Computed values

[DFT (PBEsol)] monoclinic Y4Ir4Ga (space group #12), neutral iridium interstitial, 27-atom supercell, referenced to the pure elements: formation energy = 1.34 eV
[r2SCAN+rVV10] monoclinic SrAgCrSe3 (space group #11), neutral selenium-on-silver antisite defect, 24-atom supercell, referenced to the pure elements: formation energy = 1.58 eV
[DFT-LDA] orthorhombic Fe3Pt13 (space group #38), neutral vacant platinum site (site 4 of 7), 32-site supercell, μ_Fe at the Fe-rich limit (remark: doubtful: it includes the strain energy of another functional's geometry): formation energy = 1.60 eV
[SevenNet-0 (machine-learned potential)] InGa4AlSb6 (space group Pm), neutral Ga-on-Sb antisite (site 5 of 6), 24-atom cell, from the pure elements: formation energy = 0.68 eV
[DFT (PBEsol)] Cd5Hg2S6Se (space group Imm2), neutral Cd-on-Hg antisite (next to 4 S), 28-atom cell, from the pure elements: formation energy = -0.88 eV
[r2SCAN+SOC] rhombohedral Ti4WAl2C3 (space group #160), neutral tungsten-on-aluminum antisite defect (next to 6 Al and 6 Ti), 40-atom supercell, referenced to the pure elements (remark: doubtful: it includes the strain energy of another functional's geometry): formation energy = 2.37 eV
[DFT-LDA] W5Mo5Ge6 (space group P1), neutral W-on-Mo antisite (6-fold site), 32-atom cell, from the pure elements (remark: doubtful: it includes the strain energy of another functional's geometry): formation energy = 0.43 eV
[DFT (PBEsol)] monoclinic ordered ZnS0.5Te0.5 (space group #8), neutral vacant zinc site (site 5 of 6), 36-atom supercell, referenced to the pure elements: formation energy = 2.75 eV
[PET-OMat-S (machine-learned potential)] rhombohedral Sc2Co3Al (space group #166), neutral cobalt-on-aluminum antisite defect, 24-atom supercell, referenced to the pure elements: formation energy = 0.57 eV
[DFT (PBEsol)] Hf5In3 (space group P63/mcm), neutral Hf interstitial, 32-atom cell, In-rich: formation energy = 2.11 eV
[r2SCAN meta-GGA] orthorhombic CrSi2 (space group #70), neutral chromium-on-silicon antisite defect, 36-site supercell, μ_Si at the Si-rich limit (remark: doubtful): formation energy = 1.91 eV
[DFT (PBEsol)] cubic VFe4Au (space group #216), neutral vanadium-on-iron antisite defect, 24-atom supercell, referenced to the pure elements (remark: doubtful): formation energy = -0.02 eV
[r2SCAN+D3(BJ)-ATM] CaSc2In9 (space group P4/mmm), neutral Sc interstitial, 24-atom cell, from the pure elements: formation energy = 1.94 eV
[TM] rhombohedral Ca4MgTe5 (space group #166), neutral vacant tellurium site (site 1 of 3), 30-atom supercell, referenced to the pure elements: formation energy = 4.10 eV
[r2SCAN+D3(BJ)-ATM] orthorhombic YGa2AlN4 (space group #25), neutral aluminum-on-yttrium antisite defect, 32-atom supercell, referenced to the pure elements: formation energy = 0.03 eV
[r2SCAN meta-GGA] orthorhombic BaSn2Te3 (space group #26), neutral tellurium interstitial, 24-atom supercell, referenced to the pure elements: formation energy = 1.05 eV